Simulation summary

r2SCAN run on orthorhombic MgCuGa (space group Imma, no. 74) (remark: metallic, and in good metals electrons carry most of the heat) finished: Pugh's ratio B/G = 1.83, longitudinal speed of sound = 5.20 km s⁻¹, transverse speed of sound = 2.93 km s⁻¹, average sound speed v_avg = 3.26 km s⁻¹, Debye characteristic temperature = 390 K, minimum lattice contribution to the thermal conductivity = 1.0 W/m-K